Simulation summary

Crystal	Case	Functional	Remark	Initial-state O 1s binding-energy shift (relative to its element's mean in the defect-free film) [eV]	Initial-state O 1s binding-energy shift (relative to the same atom without the defect) [eV]
am-InGaZnO4	O atom (bonded to 2 In and 1 Zn; 2.59 Å from the defect) at interstitial H (charge -1; as H on metal; nearest metals Zn at 1.6 Å, In at 2.0 Å, Zn at 2.5 Å, Zn at 2.5 Å and Ga at 3.0 Å)	DFT-r2SCAN	not checked against measurements; a learned potential made the glass; usually not the lowest form at this charge; without the cell's charged background, about 0.2 eV higher per unit of positive charge; with the core hole its sign may differ	-0.44	-0.20